We ran PBEsol+D3(BJ) on Cd4HgS4Se (space group Imm2, orthorhombic) and found that its theoretical band gap E_g is 0.54 eV. When Cu substituting for Cd in Cs2CdS2 (space group Ibam) (1 in 6) is calculated with HSE12, the theoretical widest DOS gap near the Fermi level E_F is 2.058 eV, the theoretical E_gap (HOMO-LUMO) is 2.058 eV, the net spin magnetic moment per cell is 1 μB and the largest local spin magnetic moment μ_spin is 0.578 μB. When HfPd2P2 (space group P-3m1) is calculated with PET-MAD-S 1.6 (machine-learned potential), the G_Hill is 63.97 GPa, the VRH-averaged elastic modulus E is 168.1 GPa, the elastic modulus C11 is 235.6 GPa, the elastic modulus C12 is 124.0 GPa, the elastic modulus C13 is 103.7 GPa and the elastic modulus C33 is 221.9 GPa. We ran DFT-LDA on the GeSiN2O(010) surface (space group Cc, monoclinic) (11.3 Å thick film) (remark: doubtful: it includes the strain energy of another functional's geometry) and found that its surface energy is 2.08 J m-2.